With DFT (r2SCAN), we obtain for an O atom (bonded to 2 In and 2 Zn; 3.42 Å from the defect) at an O vacancy (charge 0; the missing O was bonded to 4 In; nearest metals In at 1.7 Å, In at 1.9 Å, In at 2.1 Å, In at 2.6 Å and Zn at 3.2 Å) in amorphous oxide with a metal composition of In:Ga:Zn = 5:1:3 (remark: not checked against measurements; a learned potential made the glass; it may ionize in a larger cell; with the core hole its sign may differ) an initial-state O 1s core-level binding energy shift relative to the O average in the defect-free film of -0.18 eV and an O 1s binding energy shift without final-state effects, relative to the same atom in the absence of the defect of -0.17 eV.

Calculations on the reaction Si-O + H2O → Si-OH + H-O of one molecule with one Si-O bond in a-ZrSiO$_{4}$ (attack on Si with 4 O ligands, at one bond of length 1.64 Å selected for a low TS, leaving O attached to 1 Si and 2 Zr at 100° and 137° relative to the bond) with r²SCAN on r²SCAN+rVV10 geometries (remark: barely checked against measurements; a learned potential made the glass; other bonds change too; probably about 0.2 eV too low, to judge by coupled cluster on molecules; the search is unsure in glasses with a metal; the highest of 2 saddles; includes the molecule's move from another atom, where it may react more easily; the attacked bond doesn't fully break) yield an activation energy relative to the molecule's lowest-energy state next to the bond of 1.19 eV.

Calculations on Mo-site Zn (ZnMo) in 3R-MoS$_{2}$ with hybrid DFT (HSE06) yield a highest thermodynamically stable charge state of 0.00 e.

With r²SCAN+rVV10, we obtain for an unsupported 5-cation-layer ZrO$_{2}$ (111) slab cleaved from the monoclinic P21/c phase (with 1 × (3 O → 2 N) substitution on each surface per 49 Å² cell) (remark: not checked against measurements) an effective coordination number in cation layer 1 from the surface, averaged over both faces of 5.1, an effective coordination number in cation layer 2 from the surface, averaged over both faces of 6.5 and an effective coordination number in cation layer 3 from the surface, averaged over both faces of 6.7.

Calculations on a W interstitial ($\mathrm{W_{i}}$) in wurtzite GaN (charge +3, spin 1/2, about Cs symmetry, nucleus: Ga with 4 N at 1.91 to 2.02 Å, 2.91 Å from the atom with the most spin) with hybrid DFT (HSE06) (remark: the isotropic part lacks core polarization) yield a gallium-69 contact hyperfine constant of 19.0 MHz and a dipolar hyperfine coupling T(⁶⁹Ga) (A∥ = A$_{iso}$ + 2T) of 0.76 MHz.

Calculations on HfCl4 adsorbed on bare TiN(100) (coverage 0.86 per nm², intact) with r²SCAN+rVV10 (remark: this method missed its lab check) yield an adsorbate binding energy E$_{b}$ (more negative = stronger binding) of -3.67 eV.

Calculations on the monoanion [MoO$_{3}$(C$_{6}$H$_{5}$O)]⁻ in water solution (tetrahedral, singlet, ligand bound by 1 phenolic O; ligand, in any protonation state: phenolate) with B3LYP-D4/C-PCM with no outer waters yield a bond length from Mo to the ligand's phenolic O of 1.917 Å and a molybdenum–oxo bond distance of 1.737 Å.

Calculations on the etch step (*O)2(*SiF)SiF + HF(g) → (*O)(*SiF)SiF2 + *OH (HF breaking the Si-O back bond; O inserted in two of its back bonds) on fluorine-passivated Si(100)-2×1 surface with one fluorine atom on each dimer atom (1.18 nm² surface cell) with HSE06-D3(BJ)//r²SCAN+rVV10 with a ωB97M-V cluster correction (remark: r2SCAN+rVV10 missed its lab check on barriers) yield an activation energy from the adsorbed state of 0.90 eV, a transition-state energy relative to the separated reactants of 0.64 eV, an activation energy of the reverse reaction of 1.10 eV and a largest energy rise from any state to a later one on the reaction profile (overall barrier) of 0.90 eV.

Calculations on an O atom (bonded to 4 Zn; 2.81 Å from the defect) at an O vacancy holding two H (charge 0; as two H on metals; the missing O was bonded to 1 In and 3 Zn; nearest metals Zn at 1.9 Å, Zn at 2.1 Å, In at 2.1 Å, Zn at 2.8 Å and Zn at 3.3 Å) in amorphous oxide with a metal composition of In:Ga:Zn = 3:1:1 with HSE06 on r²SCAN geometries (remark: such values missed their lab check; a learned potential made the glass) yield a nuclear quadrupole coupling constant C_Q of ¹⁷O of 0.66 MHz.

Calculations on interstitial oxygen in amorphous indium gallium zinc oxide (In:Ga:Zn = 2:1:1) (at a site where it rests at charge 0 as a peroxide ion, with O bonded to Zn at 2.06 Å, In at 2.18 Å, In at 2.40 Å, and O bonded to In at 2.16 Å, In at 2.19 Å, Zn at 2.28 Å) with DD-PBE0 (remark: a learned potential made the glass; not checked against measurements, and a related check on crystals missed; a single hole may be bound too weakly; one site in one model) yield a (0/-) level's depth below the conduction band minimum of 0.85 eV, a (-/2-) level's depth below the conduction band minimum of 1.47 eV, a (0/-) level relative to the valence band maximum of 2.12 eV and a (-/2-) level relative to the valence band maximum of 1.50 eV.

With transition-state theory on RPBE//r²SCAN+rVV10, we obtain for the reaction N-TaCl4* + NH3 → N-TaCl3(NH2)* + HCl (co-reactant's ligand exchange; following N-H* + TaCl5 → N-TaCl4* + HCl; the grafted Ta is bonded to one N of the surface; one surface proton has also moved) on β-Si3N4(0001) with 6.0 NH2 and 6.0 NH per nm² (1.50 nm² cell) (remark: r2SCAN+rVV10 missed its lab check on barriers; the products lie above the transition state; the saddle may be that of another motion) a log10(k/s⁻¹) from the adsorbed state at 300 °C of 3.3 and a log10(k/s⁻¹) from the adsorbed state at 400 °C of 4.5.

With ωB97X-D3(BJ), we obtain for gaseous GeH3(OiPr)⁺ (doublet, cation of: isopropoxygermane) a zero-point vibrational energy (ZPVE) of 3.275 eV.

With r²SCAN on r²SCAN+rVV10 geometries, we obtain for substitutional nitrogen at the O site in the 180° polarization domain wall lying on (100) in Pca2_1 HfO$_{2}$ (with the tetragonal pattern reversed and the polar layers in register, charge -1, defect at (0.25, 0.75, 0.25) of the non-polar parent's cell, 3-fold O site, one defect per 51 Å² of wall, wall moving with oxygen crossing the cation plane) (remark: not checked against measurements; uncorrected for its images' field, which can attract the wall) a barrier to the wall stepping through the defect in the more favourable direction of 0.055 eV, a harder-direction activation barrier for a domain-wall step across the defect of 0.261 eV, an E$_{a}$ for domain-wall motion past the defect (overall, easy direction) of 0.209 eV and an overall energy barrier for the domain wall to pass the defect, harder direction of 0.261 eV.

With r²SCAN+rVV10, we obtain for the reaction HfCp(OMe)3 → Hf(C5H5)(OMe)2* + OMe* (HfCp(OMe)3 = (cyclopentadienyl)trimethoxohafnium) on bare Ru(0001) slab (1.01 nm² supercell) a Bader charge on the reacting Ru atom in the transition state of 0.25 e, a Bader charge on the reacting Hf atom in the transition state of 2.19 e and a Bader charge on the reacting O atom in the transition state of -1.09 e.

Calculations on the reaction Si-O + HBr → Si-Br + H-O of one molecule with one Si-O bond in Si$_{32}$C$_{16}$O$_{48}$H$_{32}$ model of organosilicate glass (SiCOH) in which one bridge in four is CH$_{2}$ (site selected for a low-energy activated complex, Si–O distance 1.63 Å, first shell of 3 O and 1 C for the attacked Si and 2 Si for the leaving O, Si–O–Si = 130°) with PBE0-D3(BJ) on r²SCAN+rVV10 geometries (remark: barely checked against measurements; the glass is a bond-switching model; probably about 0.2 eV too low, to judge by coupled cluster on molecules; the attacked bond doesn't fully break) yield an E$_{TS}$ (vs. free gas + empty glass) of 0.79 eV and an activation energy relative to the molecule's lowest-energy state next to the bond of 1.08 eV.

With DFT (r2SCAN), we obtain for an O atom (bonded to 1 In, 1 Ga and 2 Zn; 2.90 Å from the defect) at interstitial H (charge -1; as a hydroxyl; nearest metals Zn at 2.3 Å, Zn at 2.5 Å, In at 2.8 Å, In at 2.8 Å and Zn at 2.9 Å) in amorphous In-Ga-Zn oxide (In:Ga:Zn = 3:1:2) (remark: such values missed their lab check; a learned potential made the glass; it may ionize in a larger cell; metals trap two of the electrons, and in HSE06 such forms are almost never as stable as charge +1) a nuclear quadrupole coupling constant C_Q of ¹⁷O of -3.46 MHz and an asymmetry parameter η of the electric field gradient tensor of 0.12.

With B3LYP-D4/C-PCM with no outer waters, we obtain for the monoanion [Sn(OH)$_{5}$(H$_{2}$O)]⁻ in water solution (geometry: octahedral, multiplicity: 1) a distance from the most positive H to its bonded O atom of 0.972 Å, a vibrational zero-point energy of 230.0 kJ/mol and a coordination number of Sn of 6.

Calculations on Hf-site Li (LiHf) in monoclinic HfO$_{2}$ (P2$_{1}$/c, no. 14) (total spin moment of 0 μB in the -1 charge state and 1 μB in the -2 charge state, with a metastable structure in the -2 charge state) with DFT (r2SCAN) (remark: one charge is never the lowest (negative U); the carrier changes its orbital on the way; one vibration describes it poorly; from an extrapolated curve; such barriers missed their lab check, and real ones can be far lower) yield an E$_{b}$,n (classical, CC diagram, q = -1 before capture) of 0.01 eV and a Marcus-theory energy barrier to electron capture, initial charge -1 of 0.02 eV.

Calculations on gaseous GaCl2 (name: gallium dichloride) with ωB97M-V without VV10//ωB97X-D3(BJ) (remark: not checked against measurements) yield an isotropic static electronic polarizability of 9.04 Å3.

With HSE06-D3(BJ)//r²SCAN+rVV10, we obtain for the reaction O-H* + HfBr4 → O-HfBr3* + HBr (first ligand exchange) on α-Al$_{2}$O$_{3}$(0001), hydroxylated, 15.3 bridging OH groups/nm² (1.37 nm² surface cell) (remark: not checked against measurements) an adsorption energy before reaction (negative if bound) of -3.15 eV, a reaction energy after desorption of the gaseous product, relative to the separated reactants of -1.96 eV, a reaction energy from separated reactants to separated products, best site found of -2.26 eV, a reaction energy from separated reactants to adsorbed products, before desorption of -2.49 eV and a desorption energy E$_{des}$ (gaseous product) of 0.53 eV.

Calculations on a free-standing 0.67 nm thick (112) film of TaAs (I4$_{1}$md, no. 109) (6-atomic-layer slab, asymmetrically terminated, topmost layer Ta, 300 K, J ∥ [11-1]) with PBEsol on rescaled r²SCAN geometries (remark: not checked against measurements; functionals differ widely on its moments; very sensitive to the Fermi level) yield a ballistic conductance per width G/W at -0.2 eV relative to the Fermi level of 2.81 G₀/nm, a ballistic conductance per width G/W at -0.1 eV relative to the Fermi level of 2.39 G₀/nm, a ballistic conductance per width G/W at +0.1 eV relative to the Fermi level of 3.90 G₀/nm and a ballistic conductance per width G/W at +0.2 eV relative to the Fermi level of 2.80 G₀/nm.

With transition-state theory on r²SCAN+rVV10, we obtain for the reaction [CH3S]* + Ru(EtCp)2 → EtCp* + [CH3S]Ru(EtCp)* (Ru(EtCp)2 = bis(ethylcyclopentadienyl)ruthenium) at a full inhibitor layer of methanethiol (bound by MeSH → CH3S* + ½ H2; 6.1 per nm²) on bare Cu(111) slab (supercell area 1.48 nm², p$_{gas}$ = 10 Pa) (remark: not checked against measurements; a lower path may exist; a product has no bond to the surface, and might desorb; from a constrained structure, not a true saddle; the product can fall back, so it assumes a further step that takes 1 s; the separated products may be too high; with estimated vibrations) a log10 of the net rate per site in s⁻¹ at 150 °C, for this reaction in the absence of competing ones of -26.1, a log10 of the net rate per site in s⁻¹ at 250 °C, for this reaction in the absence of competing ones of -23.5 and a log10 of the net rate per site in s⁻¹ at 350 °C, for this reaction in the absence of competing ones of -21.8.

With CCSD(T)//ωB97X-D3(BJ), we obtain for gaseous SeI3 (name: selenium triiodide) (remark: not checked against measurements) an IE_v of 7.95 eV, an adiabatic ionization energy of 7.50 eV and an adiabatic electron affinity E$_{ea}$ of 3.81 eV.

Calculations on [TiO(C$_{3}$H$_{2}$O$_{4}$)(H$_{2}$O)$_{3}$] in water (distorted octahedral, singlet, ligand bound by 2 carboxyl O; ligand, in any protonation state: malonate) with B3LYP-D4/C-PCM with no outer waters yield a Ti–O(carboxyl) bond length of 1.963 Å, a titanium–oxo bond distance of 1.635 Å, a r$_{min}$(Ti–O$_{water}$) of 2.127 Å and a longest Ti–OH2 bond length of 2.538 Å.